DFT results

r2SCAN+rVV10 with HSE06 band edges predicts that CuGaSe2 (110) with a Ca2PI (10-11) overlayer has a valence-band edge of Ca2PI above that of CuGaSe2 of 0.187 eV and a conduction-band edge of Ca2PI above that of CuGaSe2 of 1.15 eV.
r2SCAN+rVV10 predicts that an Au (111)/Rb2S (110) stack, lattice match 2 (remark: this method failed a lab check: work of separation) has a work of separation per unit area of 0.777 J m-2.
r2SCAN+rVV10 with HSE06 band edges predicts that Cu2SiS3 (010) with an AgScSe2 (10-12) overlayer has a valence-band edge of AgScSe2 above that of Cu2SiS3 of 0.345 eV and a conduction-band edge of AgScSe2 above that of Cu2SiS3 of -0.810 eV.
r2SCAN+rVV10 predicts that Fddd TiSi2(010) on P-421m AgYTe2(101) (remark: this method failed a lab check: work of separation) has a work of separation per unit area of 1.21 J m-2.
r2SCAN+rVV10 with HSE06 band edges predicts that TiO2 (100) (P4_2/mnm) with a triclinic HfZrO4 (110) [baddeleyite (110)] overlayer has a valence-band edge of HfZrO4 above that of TiO2 of -0.0455 eV and a conduction-band edge of HfZrO4 above that of TiO2 of 1.95 eV.
r2SCAN+rVV10 gives a RbF (100)/SrSe (100) stack a work of separation per unit area of 0.335 J m-2, a shortest interatomic distance across the interface of 2.52 Å and an interface dipole barrier of -2.49 eV.
r2SCAN+rVV10 predicts that a CsCl (100)/MgO (100) stack has a work of separation per unit area of 0.267 J m-2, a shortest interatomic distance across the interface of 2.63 Å and an interface dipole barrier of 0.126 eV.
r2SCAN meta-GGA predicts that LaVGe3 (lanthanum vanadium germanide) (P6_3/mmc) has a volume per atom of 19.7 Å^3/atom.